Calculated properties

We ran v2-sregTM on the tetragonal Tb2Ni2Sn (100) surface in P4/mbm (3.6 Å thin film) and found that its electron work function is 2.78 eV.

When the (010) surface of YNiGa in Pnma (6.4 Å film) is calculated with rev-vdW-DF2, the electron work function is 3.95 eV.

When a sheet of TaMn2S6 is calculated with r2SCAN meta-GGA, the electron work function is 5.35 eV.

We ran r2SCAN meta-GGA on the (001) surface of Hf2Pt3 in I4/mmm (14.6 Å film) and found that its electron work function is 5.06 eV.

We ran HSE06 hybrid DFT on the tetragonal Ta3Ru2Al (110) surface in P4/mmm (4.2 Å thin film) and found that its electron work function is 4.39 eV.

When the tetragonal LaZr2Ga2 (100) surface in I4/mmm (6.4 Å thin film) is calculated with AM05, the electron work function is 2.74 eV.

We ran GGA-PBEsol on the (001) surface of SrAu3Sn3 in Pmmn (9.5 Å film) and found that its electron work function is 4.39 eV.

We ran optPBE-vdW on the (0001) surface of MnAu3 in P63/mmc (11.7 Å film) (remark: not the ground state) and found that its electron work function is 5.00 eV.

When the (110) surface of Hf4VN4 in I4/m (4.9 Å film) is calculated with GGA-PBEsol, the electron work function is 3.05 eV.

We ran PBEsol+SOC on the cubic Ta2WMn (110) surface in Fm-3m (6.6 Å thin film) and found that its electron work function is 4.79 eV.

When the (10-10) surface of Sc2RuAl3 in P63/mmc (4.6 Å film) is calculated with GGA-PBEsol, the electron work function is 3.56 eV.

We ran HSE06 hybrid DFT on the tetragonal BaNi2SnSb (100) surface in P4/nmm (9.0 Å thin film) and found that its electron work function is 3.74 eV.

We ran HSE06 hybrid DFT on the tetragonal CuAuSn (100) surface in I4/mmm (4.1 Å thin film) and found that its electron work function is 4.28 eV.

When a (110)-oriented film of MgAgBi (with a thickness of about 12 Å) is calculated with GGA-PBEsol, the electron work function is 4.12 eV.

We ran r2SCAN meta-GGA on a (001) film of ZrNb2Mo2 (about 9 Å thick (on the ordered crystal's own axes), with Ta for the outermost Mo) and found that its electron work function is 4.69 eV.

When a sheet of Ti2CF2 in P-3m1 (3 layers) is calculated with r2SCAN meta-GGA, the electron work function is 4.62 eV.

We ran HSE03 on the tetragonal ScAg4 (110) surface in I4/m (9.2 Å thin film) and found that its electron work function is 4.08 eV.

When the tetragonal YNi2Cu4 (101) surface in I4/mmm (3.8 Å thin film) is calculated with DFT-LDA, the electron work function is 4.98 eV.

We ran GGA-PBEsol on the cubic SrMgLaIn (110) surface in F-43m (8.4 Å thin film) and found that its electron work function is 3.27 eV.

When the orthorhombic HfZrVN3 (010) surface in Imm2 (4.4 Å thin film) is calculated with GGA-PBEsol, the electron work function is 2.71 eV.

We ran SCAN+rVV10 on the (110) surface of Ni2AgSi in P4/mmm (9.7 Å film) and found that its electron work function is 4.71 eV.

When a (100)-oriented film of TaIr2Ga (~8 Å slab cut parallel to {110} of the tetragonal parent structure, with In occupying the outermost Ga sites) is calculated with r2SCAN meta-GGA, the electron work function is 4.75 eV.

When the (10-10) surface of PdAu3Cu2In3 in P-62m (19.8 Å film) is calculated with r2SCAN meta-GGA, the electron work function is 4.77 eV.

We ran r2SCAN meta-GGA on the tetragonal Ti2TaMn3 (110) surface in P4/mmm (8.4 Å thin film) (remark: doubtful) and found that its electron work function is 4.61 eV.

We ran GGA-PBEsol on the rhombohedral W3Te4 (10-11) surface in R-3 (14.1 Å thin film) and found that its electron work function is 4.79 eV.

We ran HISS on the (110) surface of TaNbMoMn in P4mm (8.8 Å film) (remark: doubtful: the cells may be in different spin or electronic states, so their differences needn't come from the stated change) and found that its electron work function is 4.70 eV.

When a freestanding sheet of monoclinic TiHfTaSe6 in Cm (1L) is calculated with DFT-LDA, the electron work function is 5.29 eV.

When the hexagonal CaPtSn (10-10) surface in P-62m (6.4 Å thin film) is calculated with r²SCAN+SOC, the electron work function is 2.76 eV.

We ran r2SCAN meta-GGA on the orthorhombic HfTiNi2Si2 (100) surface in Pmn21 (3.7 Å thin film) and found that its electron work function is 4.35 eV.

When the (110) surface of Fe2PtPdNi2 in P4/mmm (7.4 Å film) is calculated with GGA-PBEsol, the electron work function is 4.88 eV.

We ran HSE06 hybrid DFT on the monoclinic TlFeSe2 (100) surface in C2/m (10.3 Å thin film) (remark: not the ground state; doubtful) and found that its electron work function is 4.06 eV.

When a (0001) film of Cu3Si (about 8 Å thick, with Au for the outermost Cu) is calculated with r2SCAN meta-GGA (remark: doubtful), the electron work function is 5.02 eV.